wurtzite GaN [P63mc], Mg on Ga's site next to a vacancy of Ga, charge -1, spin 3/2, about C1 symmetry, nucleus: Ga with 4 N at 1.89 to 1.97 Å, 1.89 Å from the atom with the most spin; r2SCAN on HSE06 geometries (remark: the isotropic part lacks core polarization; in a test radical the isotropic part was over 25% off the all-electron value); ⁶⁹Ga isotropic hyperfine coupling: -37.3 MHz; axial hyperfine coupling constant b of ⁶⁹Ga (with A∥ = a + 2b): 0.52 MHz